## Ge1 S1 Se1 in #156
PBE+rVV10L results
remark: doubtful: it includes the strain energy of another functional's geometry
formation energy from the elements: -0.19 eV/atom

## Hf1 O6 Sr2 Zr1 in #25
DFT (PBEsol) results
formation energy from the elements: -3.42 eV/atom

## B8 N7 P1 in #42
DFT-LDA results
formation energy from the elements: -1.11 eV/atom

## Ga2 In3 P6 Sc1 in #8
DFT-LDA results
remark: doubtful: it includes the strain energy of another functional's geometry
formation energy from the elements: -0.36 eV/atom

## Mo3NbS8 in Pmm2
DFT-LDA results
remark: doubtful: it includes the strain energy of another functional's geometry
formation energy from the elements: -1.13 eV/atom

## Ga1 In1 S6 Sc2 in #164
DFT (PBE) results
formation energy from the elements: -1.02 eV/atom

## Ag2 In1 Sn1 in #187
r2SCAN meta-GGA results
remark: doubtful: it includes the strain energy of another functional's geometry
formation energy from the elements: 0.11 eV/atom

## Mo1 S2 Se2 Ti1 in #156
vdW-DF-cx results
remark: doubtful: it includes the strain energy of another functional's geometry
formation energy from the elements: -1.02 eV/atom

## Ru2NiSi6 in Immm
DFT-LDA results
remark: doubtful: it includes the strain energy of another functional's geometry
formation energy from the elements: -0.41 eV/atom

## lead scandium niobate in #38
r2SCAN meta-GGA results
formation energy from the elements: -2.52 eV/atom

## Co2 Ni1 in #8
DFT (PBEsol) results
formation energy from the elements: 0.00 eV/atom

## S4 W1 Zr1, nanosheet
DFT (PBE) results
formation energy from the elements: -0.98 eV/atom